DFT results

## NbCrMn (Imma)
r2SCAN results
V_zz(Nb): -1.64 ×10²¹ V/m²
Nb-site field-gradient asymmetry parameter: 0.16
magnitude of the Nb quadrupole coupling constant: 12.7 MHz
highest zero-field quadrupole resonance frequency of the Nb nuclei: 2.11 MHz
V_zz(Cr): -1.44 ×10²¹ V/m²
Cr-site field-gradient asymmetry parameter: 0.55

## ScMn4Si2 (Cmmm)
r2SCAN results
V_zz(Sc): -0.81 ×10²¹ V/m²
Sc-site field-gradient asymmetry parameter: 0.57
magnitude of the Sc quadrupole coupling constant: 4.32 MHz
highest zero-field quadrupole resonance frequency of the Sc nuclei: 0.895 MHz
V_zz(Si): 1.09 ×10²¹ V/m²
Si-site field-gradient asymmetry parameter: 0.08

## Sr4Ag (Pm-3m)
r2SCAN results
V_zz(Ag): 0.00 ×10²¹ V/m²

## Sr3MgIn3 (C2/m)
r2SCAN results
V_zz(Mg): 0.63 ×10²¹ V/m²
Mg-site field-gradient asymmetry parameter: 0.67
magnitude of the Mg quadrupole coupling constant: 3.05 MHz
highest zero-field quadrupole resonance frequency of the Mg nuclei: 0.852 MHz

## CaLa2Ni6Pt3 (R-3m)
r2SCAN results
V_zz(Ca): 5.80 ×10²¹ V/m²
Ca-site field-gradient asymmetry parameter: 0.00
magnitude of the Ca quadrupole coupling constant: 5.72 MHz
highest zero-field quadrupole resonance frequency of the Ca nuclei: 1.23 MHz
V_zz(La): 3.16 ×10²¹ V/m²
La-site field-gradient asymmetry parameter: 0.00

## HfNiP (P63/mmc)
r2SCAN results
V_zz(Hf): 1.84 ×10²¹ V/m²
Hf-site field-gradient asymmetry parameter: 0.00
magnitude of the Hf quadrupole coupling constant: 150 MHz
highest zero-field quadrupole resonance frequency of the Hf nuclei: 32.0 MHz
V_zz(Ni): -0.65 ×10²¹ V/m²
Ni-site field-gradient asymmetry parameter: 0.00

## cubic barium lead oxide (Pm-3m)
r2SCAN results
V_zz(Ba): 0.00 ×10²¹ V/m²
V_zz(Pb): 0.00 ×10²¹ V/m²
V_zz(O): 13.0 ×10²¹ V/m²
O-site field-gradient asymmetry parameter: 0.00
magnitude of the O quadrupole coupling constant: 8.06 MHz
highest zero-field quadrupole resonance frequency of the O nuclei: 2.42 MHz

## Ca2Pt4InGa3 (P-4m2)
r2SCAN results
V_zz(Ca): 1.63 ×10²¹ V/m²
Ca-site field-gradient asymmetry parameter: 0.04
magnitude of the Ca quadrupole coupling constant: 1.61 MHz
highest zero-field quadrupole resonance frequency of the Ca nuclei: 0.344 MHz
V_zz(In): -7.71 ×10²¹ V/m²
In-site field-gradient asymmetry parameter: 0.00